Simulation summary

ZnAu3Y3Mg2(0 1 0) slab (Amm2, No. 38), 19.5 Å thick film; r²SCAN+SOC; work function φ: 3.38 eV
Zr3CP (Cmcm), (100) surface, 6.9 Å film; BLYP; work function φ: 2.45 eV
Ni2PtSc3(1 1 0) slab (P4/mmm, No. 123), 9.0 Å thick film; DFT (PBEsol); work function φ: 3.59 eV
CsCl-type PdCa(1 1 0) slab (Pm-3m, No. 221), 12.3 Å thick film; hybrid DFT (HSE06); work function φ: 3.04 eV
AlAgCo2(11-20) slab (P3m1, No. 156), 4.0 Å thick film; r²SCAN+rVV10; work function φ: 4.43 eV
MnFe2Co (Pmm2), (110) surface, 10.2 Å film; hybrid DFT (HSE06); work function φ: 3.95 eV
IrRu(10-10) slab (P-3m1, No. 164), 9.4 Å thick film; WC; work function φ: 5.24 eV
Cu2GeSSe2(0 1 0) slab (Imm2, No. 44), 11.5 Å thick film; BLYP; work function φ: 4.63 eV
Al4Ir2Mn(0001) slab (R-3m, No. 166), 13.4 Å thick film; rev-vdW-DF2; work function φ: 4.32 eV
AlHf8(0 0 1) slab (I4/mmm, No. 139), 8.5 Å thick film; DFT (r2SCAN); work function φ: 3.92 eV
SnCu2Pd2(1 0 0) slab (C2/m, No. 12), 12.6 Å thick film; DFT (r2SCAN); work function φ: 4.48 eV
Al5Fe2Ti(1 0 0) slab (I4/mmm, No. 139), 7.8 Å thick film; HSE12s; work function φ: 4.39 eV
InGa4Bi (P6/mmm), (11-20) surface, 9.5 Å film; vdW-DF3-opt2; work function φ: 4.20 eV
Mo2W2Ta3(1 0 0) slab (P-1, No. 2), 8.1 Å thick film; vdW-DF-cx; work function φ: 4.17 eV
Al2GaCu8(1 0 0) slab (P-1, No. 2), 7.1 Å thick film; DFT (r2SCAN); work function φ: 4.34 eV
InLaMgSr(1 1 0) slab (P4mm, No. 99), 11.1 Å thick film; DFT (r2SCAN); work function φ: 3.07 eV
AgPtZrMg(1 1 0) slab (F-43m, No. 216), 4.6 Å thick film; HSE12s; work function φ: 4.05 eV
Ti3RhZn2 (P4mm), (110) surface, 6.6 Å film; DFT (PBEsol); work function φ: 4.51 eV
In3Ir(1 0 0) slab (Pnma, No. 62), 3.7 Å thick film; DFT (PBEsol); work function φ: 3.69 eV
LaMg8(1 1 0) slab (I4/mmm, No. 139), 20.3 Å thick film; mBEEF; work function φ: 3.48 eV
Mo4V(0 0 1) slab (C2/m, No. 12), 10.7 Å thick film; DFT (r2SCAN); work function φ: 3.87 eV
Ta10Nb (C2/m), (001) surface, 21.3 Å film; DFT (PBEsol); work function φ: 3.86 eV
PtCs3O4(1 0 0) slab (I4/mmm, No. 139), 6.7 Å thick film; hybrid DFT (HSE06); work function φ: 4.21 eV
Zr3PdAu2Zn3 (P-62m), (10-10) surface, 6.4 Å film; hybrid DFT (HSE06); work function φ: 4.11 eV